{"compound": "Si0.5Ge0.5(100) passivated with OH on the Si end and H on the Ge end of every dimer, switching sides from one dimer to the next in the row", "system": "N atom (in C8H26N4Sn; bonded to 2 C and Sn) of reacted Sn(NMe2)4 (turned into C8H26N4Sn (with H2 from the slab, on Ge)), at a coverage of 0.82/nm²", "method": "r²SCAN ΔSCF on r²SCAN+rVV10 geometries", "remark": "not checked against measurements; one random arrangement of the alloy; other products may be lower", "N 1s XPS peak shift in binding energy, referenced to the N site bonded to 2 C and Sn in the gas-phase TDMASn precursor [eV]": -0.93, "initial-state contribution to the N 1s core-level shift relative to N bonded to 2 C and Sn in gas-phase Sn(NMe2)4 [eV]": 0.33, "ΔEFS, final-state part of the N 1s CLS referenced to N bound to 2 C and Sn in gaseous Sn(N(CH3)2)4 [eV]": -1.26}
{"compound": "sphalerite-type ZnS(110) with a 2:1 mix of molecular and dissociated (SH + H) H2S, totaling one molecule per surface Zn", "system": "band of the S-H stretch of weakly hydrogen-bonded SH2 bonded to Zn (the 4th highest in wavenumber of 4 such; one mode per cell), slab model with a cell area of 1.2 nm²", "method": "r²SCAN+rVV10", "remark": "rough for a hydrogen-bonded group", "Morse-corrected vibrational frequency [cm^-1]": 2123}
{"compound": "t-ZrO2 (101) slab in vacuum (P42/nmc, 6 cation layers)", "system": "indexed on a 3.6 × 3.6 × 5.2 Å cell, with 2 H2O taken up on each face, doped with 1 La for Zr and 1 interstitial H per 45 Å² cell, dopants in the middle layers", "method": "LDA on r²SCAN+rVV10 geometries", "remark": "not checked against measurements; sensitive to the arrangement of H", "absolute value of the change in the vacuum potential jump on dopant incorporation [eV]": 0.54}
{"compound": "bare bixbyite In2O3(111)", "system": "etch step SOCl2(g) → Cl (on 2 In) + SOCl (on 1 In and 1 O), with the surface's In-O parted (SOCl2 breaking its S-Cl bond), 1.78 nm² cell", "method": "rev-vdW-DF2//r²SCAN+rVV10", "remark": "not checked against measurements", "ΔE_ads prior to reaction (< 0 when bound) [eV]": -0.89, "product energy relative to the separated reactants [eV]": -2.45}
{"compound": "Pb2ZrTiO6 (lead zirconium titanium oxide)", "space_group": "R3m", "system": "Rh_Pb center, lattice site of multiplicity 3 and Wyckoff letter a, bonded to 9 O, bond lengths averaging 2.77 Å", "method": "G₀W₀@r²SCAN + r²SCAN relaxation energies", "remark": "less sure for a partly filled d or f shell; the host's gap is unsure; not converged with the cell's size; not checked against measurements", "(2+/+) defect level above the top of the valence band [eV]": 0.67}
{"compound": "Nb2N (niobium nitride)", "space_group": "P-31m", "system": "Sb_Nb center", "method": "PBEsol on r²SCAN geometries", "remark": "not checked against measurements", "dissolution energy of Sb with elemental bulk Sb and Nb as reference states [eV]": 3.69}
{"compound": "a Wulff-shaped particle of rock salt (Fm-3m) GaN", "system": "with water at a chemical potential of -1.5 eV from a free molecule's energy at 0 K, from bulk and surface energies alone", "method": "one-shot HSE06 on r²SCAN+rVV10 orbitals and geometries", "remark": "the same calculation in r2SCAN+rVV10 missed its lab check; rough under about 2 nm", "equivalent sphere diameter below which it is more stable than the wurtzite (P63mc) phase (at that phase's density) [nm]": 1.1}
{"compound": "acetylacetone (enol) adsorbed on β-Si3N4(10-10) with 4.5 NH2 and 4.5 NH per nm²", "system": "undissociated, 0.76 molecules/nm²", "method": "r²SCAN+rVV10", "remark": "at best metastable, as a reacted form is lower in r2SCAN+rVV10", "shortest H-bond distance r(H···O), surface N-H donor [Å]": 2.13, "largest O-H bond length change upon adsorption [Å]": -0.012}
{"compound": "second transition state in the aqueous cleavage of the Si-O bond of SiF3-OHf(OH)3 (a cluster model of a silicate of Hf) by acid hydrolysis with H3O⁺", "system": "3 further explicit waters, etchant at 1 mol/L, associative path; at this point: 2 H transfers", "method": "B3LYP-D4/C-PCM", "silicon–oxygen separation along the bond to the leaving group [Å]": 1.675, "magnitude of the imaginary frequency ν‡ [cm^-1]": 594}
{"compound": "α-quartz SiO2", "system": "Mg_Si–Na_i center, charge 0, spin 1/2, about C1 symmetry, nucleus: O with 2 Si at 1.62 Å, 2.6 Å from the atom with the most spin", "method": "HSE06", "principal component of A(¹⁷O) with the smallest absolute value [MHz]": -2.93, "¹⁷O HFC principal value Aii (second largest in magnitude) [MHz]": -3.00, "¹⁷O A-tensor eigenvalue of largest magnitude [MHz]": -20.5, "core spin-polarisation contribution to A_iso(¹⁷O) [MHz]": 4.60}
{"compound": "aqueous-phase reaction of OH⁻ with Ge(GeH3)(OH)F-GeH3 (Ge cluster model) that breaks the Ge-Ge bond", "system": "extra explicit waters: 3, etchant: 1 M, mechanism: associative", "method": "r²SCAN-D4/SMD//B3LYP-D4", "remark": "this method missed its lab check", "Gibbs free energy of the reactant complex relative to the separated reactants at 25 °C [kJ/mol]": -2.8, "ΔG_TS1 referenced to the separate reactants (Ge–O bond making and H transfer, T = 25 °C) [kJ/mol]": 15.2, "Gibbs free energy at 25 °C of adduct intermediate Int1 referenced to the infinitely separated reactants [kJ/mol]": -12.2, "ΔG_TS2 (Ge-Ge breaking, T = 25 °C, relative to the free reactants) [kJ/mol]": 48.5, "Gibbs energy of the 2nd intermediate with respect to the infinitely separated reactants at 25 °C (bond ruptured, new group attached to the centre) [kJ/mol]": 42.1, "Gibbs free energy change at 25 °C from the isolated reactants to the third transition state (transfer of hydrogen) [kJ/mol]": 50.7}
{"compound": "interstitial C near the interface between nitrided SiO2 and the (11-20) face of 4H-SiC", "system": "0.9 Å into a-SiO2 from interface 2, q = +2: 1 N neighbours, q = -2: 1 H + 1 O + 2 Si neighbours", "method": "TASK", "remark": "one site in one model; includes a wider rearrangement of the stack; the defect moves or rebonds away from this site; the same calculation in HSE06 missed its lab check", "effective Hubbard correlation energy U of the defect at charge -1 [eV]": 0.85}
{"compound": "bare AlN (10-10) substrate", "system": "C atom (in C8H24N4Ta; bonded to 3 H and N; C-N 1.46 Å; one of 2 alike) of reacted Ta(NMe2)5 (split into C8H24N4Ta (on Al and N) and C2H6N (on Al)), at a coverage of 0.59/nm²", "method": "r²SCAN on r²SCAN+rVV10 geometries", "remark": "other products may be lower", "ground-state Bader charge of C [e]": 0.34, "Bader charge of C with the core hole (hole charge included) [e]": -0.77, "change in adsorbate Bader electron population from the ground state to the core-hole state (overestimates electron transfer)": 0.25, "initial-state ΔBE(C 1s) range across like atoms (max − min) [eV]": 0.09}
{"compound": "Ta2AlC (tantalum aluminum carbide)", "space_group": "P63/mmc", "system": "vacancy-mediated Y diffusion, Y substituting for Al together with an Al vacancy as the initial state, whose lowest-energy solute-vacancy complex places Y on an Ta site", "method": "RPBE on r²SCAN geometries", "remark": "not checked against measurements; the host rearranges differently round the pair and the lone vacancy", "vacancy–solute binding energy, positive for attraction [eV]": 0.39}
{"compound": "a shorted capacitor of polar (Pca21) Hf0.5Zr0.5O2 (111) between Ru(0001) electrodes", "system": "6 cation planes thick, ordered alloy, hcp Ru strained to fit the film, abrupt single-domain model, polarization counted from cubic fluorite, with Mo in place of all the outermost cations and 1 O added for each outermost cation at its top interface", "method": "TASK on r²SCAN+rVV10 geometries", "remark": "not checked against measurements; rough, as the potential in the film isn't linear; such voltages were far off in lab checks, mostly with the wrong sign", "built-in bias from the top-minus-bottom electron barrier difference at zero electric displacement [V]": 0.47}
{"compound": "amorphous In-Ga-Zn oxide (In:Ga:Zn = 2:3:1)", "system": "O atom (bonded to 1 In and 2 Ga; to 2 In and 2 Ga without the defect; 3.01 Å from the defect) at an O vacancy holding one H (charge -1; as H on metal; the missing O was bonded to 3 In; nearest metals In at 1.8 Å, In at 2.3 Å, In at 2.5 Å, Zn at 2.9 Å and Ga at 3.0 Å)", "method": "r2SCAN", "remark": "such values missed their lab check; a learned potential made the glass; metals trap two of the electrons, and in HSE06 such forms are almost never as stable as charge +1", "¹⁷O quadrupolar coupling constant C_Q [MHz]": 5.97, "EFG asymmetry parameter η": 0.25}
{"compound": "reaction Ru(cymene)(chd)* → Ru(cyclo[CH2CHCHCHCHCH])(cymene)* + H* on Ru(10-15) precovered with 5.9 CO per nm²", "system": "1.69 nm² cell, chd: 1,3-cyclohexadiene, cymene: p-cymene", "method": "harmonic transition-state theory on r²SCAN+rVV10//rev-vdW-DF2", "remark": "the same calculation in rev-vdW-DF2 missed its lab check on clean surfaces' barriers; an adsorbate's ring lies on the surface, and has nearly left its metal; the barrier may be too high, as the path starts above the reactants' lowest state; may be too fast, as any rise to the separated fragments isn't counted", "decadic logarithm of the forward rate coefficient in s⁻¹ at 200 °C": 10.1, "decadic logarithm of the forward rate coefficient in s⁻¹ at 300 °C": 10.6, "decadic logarithm of the forward rate coefficient in s⁻¹ at 400 °C": 11.0}
{"compound": "B1-phase AlN with Be occupying 25% and Hf occupying 25% of cation sites", "system": "zero external stress, random alloy modelled by one Al24Be12Hf12N48 SQS", "method": "HSE06 on r²SCAN+rVV10 geometries", "remark": "not checked against measurements", "ΔE_VBM with respect to the wurtzite phase (aligned at anion sites) [eV]": 0.21, "ΔEc relative to wurtzite (anion-aligned) [eV]": -0.39}
{"compound": "rutile TiO2 with 1 W for Ti and 2 N for O in 16 formula units", "system": "lowest arrangement found, stress-free, space group Fmm2, the ideal rutile cell's axes a ≤ b, single domain at 0 K and fixed strain", "method": "LDA", "remark": "the same calculation in r2SCAN+rVV10 missed its lab check; functionals disagree over twofold along one direction; the cell is polar, so this may be a frozen ferroelectric's response; undoped rutile TiO2 comes out much too soft", "average static permittivity ⟨εs⟩": 254, "static dielectric constant along a": 236, "static relative permittivity along the b axis": 236, "c-axis static dielectric constant": 290}
{"compound": "the aqueous conversion of [VF3(OH)(H2O)2]⁻ (distorted octahedral, triplet) to [VF3(OH)]⁻ (tetrahedral, triplet)", "system": "balanced by liquid water", "method": "ωB97M-V/SMD//B3LYP-D4 with no outer waters", "remark": "not checked against measurements", "standard Gibbs free energy change at 25 °C [kJ/mol]": 11.6}
{"compound": "Si vacancy near the interface of coherently strained Si0.5Ge0.5 on a Si(001) substrate", "system": "3.4 Å from interface 1 on the Si side", "method": "HSE06", "remark": "one site in one model; one charge is only metastable; this method missed its lab check", "(+2/+1) charge transition level above the VBM of Si0.5Ge0.5 [eV]": -0.41, "(+1/0) charge transition level above the VBM of Si0.5Ge0.5 [eV]": -0.31}
{"compound": "reaction Si2Cl6* → 2 SiCl3* on Si-terminated TaSi2(10-12) precovered with 7.9 Cl per nm²", "system": "periodic surface cell of 1.53 square nanometres", "method": "optB88-vdW//rev-vdW-DF2", "remark": "the same calculation in rev-vdW-DF2 missed its lab check on clean surfaces' barriers; the barrier may be too high, as the path starts above the reactants' lowest state; the surface itself rearranges; counts from the reactant's rearranged layer; the top may be too high, as its layer is in a higher form than the reactant's; may include a further rebuilding of the surface; DFT didn't follow the whole path", "saddle-point energy with respect to the gaseous reactant [eV]": 2.06, "ΔEa,app (covered − clean), with gas-phase reference states [eV]": 2.07}
{"compound": "bare Ir(111)", "system": "band of the umbrella of CH3 bonded to O (one mode per cell) at the reacting site before the step OMe* + H* → MeOH (earlier: MeOH dissociates at a bond to H), 1.0 nm² cell", "method": "rev-vdW-DF2", "remark": "not checked against measurements", "IR intensity per cell with the field normal to the surface [km/mol]": 1.5}
{"compound": "amorphous In-Ga-Zn oxide (In:Ga:Zn = 1:3:6)", "system": "O atom (bonded to 1 In, 1 Ga and 1 Zn; 2.10 Å from the defect) at interstitial H (charge -1; as a hydroxyl; nearest metals Zn at 2.6 Å, Zn at 2.7 Å, Zn at 2.9 Å, Ga at 3.0 Å and In at 3.2 Å)", "method": "r2SCAN", "remark": "not checked against measurements; a learned potential made the glass; it may ionize in a larger cell; metals trap two of the electrons, and in HSE06 such forms are almost never as stable as charge +1; without the cell's charged background, about 0.2 eV higher per unit of positive charge; with the core hole its sign may differ", "initial-state contribution to the O 1s binding energy shift from the average over O atoms in the defect-free film [eV]": -0.17, "initial-state chemical shift of the O 1s XPS binding energy from the same atom's defect-free value [eV]": 0.19}